First-principles data

Task: estimate the r2SCAN result for Ru at the Mo Σ3 (111) symmetric tilt GB with [1-10] tilt axis (bcc) (solute on the most highly compressed Mo site, 0.69 nm² of boundary per solute atom) (remark: this method missed its lab check).
Answer: energy change on moving the solute from a substitutional site in bulk Mo to the segregation site -1.18 eV